Calculated properties

With r2SCAN+rVV10, we obtain for ottemannite Sn2S3 in Pnma a Sn root mean square displacement (1D RMSD) at 298 K of 0.119 Å and a S root mean square displacement (1D RMSD) at 298 K of 0.109 Å.